Computed values

When Ti2BiSb (Pbcm) is calculated with r2SCAN, the size of the Sb NMR quadrupolar coupling C_Q is 27.5 MHz and the highest-frequency Sb NQR line is 7.35 MHz.
When K4NpO5 (P-1, no. 2) is calculated with r2SCAN, the unsigned on-site spin magnetic moment (Np, w/ SOC) is 0.93 μ_B.